B19 Mg0.5Cd0.5(110) slab, 8.2-Å-thick slab
functional: DFT-PBEsol
vacuum work function: 3.89 eV